Ag2SnSe3 (Imm2) | rev-vdW-DF2 | density of electronic states g(E) within roughly 0.2 eV on either side of the Fermi level: 0.142 states/eV per atom | modulus of rigidity (Hill average): 9.97 GPa | E_Hill: 27.83 GPa | Poisson's ratio (Voigt–Reuss–Hill average): 0.395 | longitudinal wave velocity of the polycrystalline aggregate: 3.236 km s⁻¹ | transverse acoustic velocity v_T in polycrystalline form: 1.348 km s⁻¹
MnCr7 (I4/mmm) | PBEsol (remark: doubtful) | Debye temperature Θ_D from the average sound velocity: 617.3 K